* H-covered Si(110) with one adatom bound to each topmost Si, etch step (*Si)Si(OH)3 + H2O(g) + H2O(g) → *SiH + H2O(g) + Si(OH)4(g) (H2O breaking the last Si-Si back bond, with a second H2O as the proton's relay; once the site has reacted with 2 H2O), 1.25 nm² surface cell: r2SCAN+rVV10 (remark: its k-points omit Γ, so the gap may be too wide) calculated gap of the thin slab with its surface states (before the step) 2.07 eV
* IrAl in Pm-3m, Mn on Al's site at the antiphase boundary on (110), with a shift of 1/2[1-11], after sliding sideways from the ideal structure: DFT (r2SCAN) (remark: not checked against measurements) segregation energy (on the site nearest the fault plane, negative if bound) 0.377 eV, segregation energy (on the lowest site near the fault, negative if bound) 0.227 eV